Calculated properties

| Crystal | Space group | System | lab value | Theory | Remark | Result |
|---|---|---|---|---|---|---|
| BeCdSSe | P3m1 | (11-20) facet, t_film = 5.7 Å | - | r2SCAN | - | electron affinity 3.47 eV |
| LiAuS2 | C2/m | (010) surface, 12.4 Å film | - | r2SCAN | - | theoretical band gap 0.57 eV |
| Ti2IrRh5 | I4/mmm | - | - | optPBE-vdW | - | volume 14.4 Å³/atom |
| InSnCrF6 | P3 | freestanding sheet, 2 ML | - | HSEsol | - | net magnetic moment 0.33 μB/atom |
| Na3InP2O8 | C2/m | silicon incorporated on the phosphorus sublattice, on 1 of 8 sublattice sites | - | PBEsol | - | theoretical widest gap near the Fermi level 3.345 eV; theoretical gap between filled and empty levels 0.065 eV |
| In2GaP2As | I-4m2 | (100) facet, t_film = 8.2 Å | - | HSEsol | - | theoretical band gap 1.62 eV |
| BaSiP2O8 | C2/m | tin incorporated on the phosphorus sublattice, on 1 of 8 sublattice sites | - | r2SCAN+D3(BJ) | - | net spin moment of the cell 1 μB; largest spin moment on one atom 0.582 μB |
| VFe2Pt6 | Fmmm | - | - | PBEsol | doubtful | formation energy -0.35 eV/atom |
| Ni2AgCuIn8 | P422 | (110) surface, 9.3 Å film | - | r2SCAN+rVV10 | - | surface energy 0.84 J/m2 |
| InGa4Sb5 | Imm2 | (100) facet, t_film = 8.8 Å | - | BEEF-vdW | - | theoretical band gap 0.56 eV |
| NbMoCr2C2 | P4mm | neutral chromium vacancy (site 2 of 2), supercell size: 24 atoms | - | PBEsol | - | density of states within about 0.4 eV of the Fermi level 0.593 states/eV per atom |
| wurtzite MgS | - | (11-20) facet, t_film = 14.1 Å | - | HSEsol | - | theoretical smallest direct gap 4.414 eV |
| Sc3Au2AlZn3 | Cm | - | - | BLYP | doubtful: it includes the strain energy of another functional's geometry | energy of mixing from Sc3Au2Zn4 and Sc3Au2Al4 in the C2/m structure -16.86 meV/atom |
| Fe5Ni6Cu | Cmmm | (010) facet, t_film = 15.8 Å | - | EAM (force field) | - | surface energy 1.75 J/m2 |
| ilmenite NiTiO3 | - | phosphorus incorporated on the oxygen sublattice, on 1 of 24 sublattice sites | - | r2SCAN | not the ground state | lattice constant a 5.076 Å; lattice constant c 13.90 Å; mean distance from the doped site to its 4 nearest neighbours 2.251 Å; change in volume per atom 3.068 % |
| graphite (C) | P6_3/mmc | substitutional cobalt (site 1 of 2), 2.08% Co doping | - | HSE06 | doubtful | net spin moment of the cell 0.500 μB; largest spin moment on one atom 0.067 μB |
| Ba3Fe3Si2TaO14 | P321 | neutral tantalum on the iron site, supercell size: 46 atoms | - | HSE06 | not the ground state | theoretical widest gap near the Fermi level 2.401 eV; theoretical gap between filled and empty levels 0.311 eV; net spin moment of the cell 23 μB; largest spin moment on one atom 4.007 μB |
| pyrite-type PbO2 | - | - | PbO2 (β, P42/mnm): optical gap = 1.7 eV | HISS | - | theoretical widest gap near the Fermi level 0.861 eV; theoretical gap between filled and empty levels 0.861 eV |
| Mg2YNi | - | (001)-cut slab, ca. 12 Å thick, in the ordered crystal's own setting | - | PBEsol | - | density of states within about 0.2 eV of the Fermi level 0.577 states/eV per atom |
| PrZnSbO | P4/nmm | - | - | r2SCAN | doubtful: the cell isn't fully relaxed | largest spin moment on one atom 1.911 μB |
| BaLa2RuO6 | R-3 | hafnium incorporated on the lanthanum sublattice, on 1 of 8 sublattice sites | - | HSE06 | doubtful: the run may have ended in a false, metastable or unconverged electronic or spin state | theoretical widest gap near the Fermi level 1.484 eV; theoretical gap between filled and empty levels 0.000 eV; largest spin moment on one atom 1.590 μB |
| SrCuMnTe3 | P2_1/m | (001) facet, t_film = 9.0 Å | - | HISS | - | density of states within about 0.2 eV of the Fermi level 0.331 states/eV per atom; spin polarisation near the Fermi level 79.85 %; largest spin moment on one atom 4.602 μB |
| Ir3Ge | I4/mcm | neutral Ge vacancy, 32-atom cell, Ir-rich | - | MACE-MPA-0 (machine-learned potential) | - | formation energy 2.13 eV |
| Sr2BaCd3Pb2Te8 | C2/m | - | - | LDA | doubtful: it includes the strain energy of another functional's geometry | formation energy -0.76 eV/atom |